Computed values

[PBEsol] W2Se3Te, two-dimensional structure (remark: doubtful): EA = 3.74 eV
[PBE] TiVO4 (space group #47), -1% biaxial strain in the (001) plane: D(E) averaged from about 0.4 eV below to about 0.4 eV above E_F = 0.380 states/eV per atom, spin polarization near the Fermi level = 90.14 %, largest atomic spin magnetic moment = 1.033 μ_B, strain-induced change in total energy = 3.993 meV/atom, average in-plane stress (tensile positive) = -5.939 GPa